First-principles data

TiVCAs (space group P-6m2) was studied in DFT (r2SCAN), where its electronic density of states at the Fermi level N(E_F) equals 0.33 per eV per atom.
Within DFT (r2SCAN), K5V3O10 (space group P41212) is found to have a shear modulus of elasticity of 16.5 GPa, a Young's modulus E of 42.3 GPa, a negative ratio of transverse to axial strain of 0.29, a density ρ of 2.72 g cm⁻³, a bulk modulus of elasticity of 32.8 GPa and a universal anisotropy index A^U of 0.05.
NiCoAsO6 (space group P-31c) was studied in r2SCAN+U, where its V/N equals 9.4 Å³ per atom.
Within r2SCAN+rVV10, KAuAsS3 (space group C2/m) is found to have a ΔE_f of -0.52 eV atom⁻¹.